First-principles data

N vacancy near the SiO2/Si3N4 interface, 3-coordinated site (all Si) in amorphous SiO2, 1.1 Å away from interface 1 by DFT-HSE06 (remark: one site in one model; the defect moves or rebonds away from this site; its rebonding leaves an atom further out short of a bond) -> shortest Si-Si distance across the vacancy in charge state 0 2.93 Å